First-principles data

Task: estimate the LAK on r2SCAN geometries result for an O atom (bonded to 1 In, 2 Ga and 1 Zn at 1.84 to 2.40 Å) in a-In–Ga–Zn–O with cation ratio In:Ga:Zn = 1:3:6 (defect-free, quenched sample 8) (remark: such values missed their lab check; a learned potential made the glass; the sign means little, as η is near 1).
Answer: ¹⁷O quadrupolar coupling constant C_Q -3.76 MHz

Task: estimate the DFT-r2SCAN result for an O atom (bonded to 1 In and 2 Ga; 3.96 Å from the defect) at an O vacancy holding one H (charge -1; as H on metal; the missing O was bonded to 1 In and 2 Ga; nearest metals Ga at 1.7 Å, In at 1.9 Å, Ga at 2.1 Å, Ga at 3.1 Å and Ga at 3.6 Å) in a-InGaO (In:Ga = 1:5) (remark: such values missed their lab check; a learned potential made the glass; metals trap two of the electrons, and in HSE06 such forms are almost never as stable as charge +1).
Answer: ¹⁷O quadrupolar coupling constant C_Q 4.48 MHz and asymmetry parameter η of the electric field gradient tensor 0.27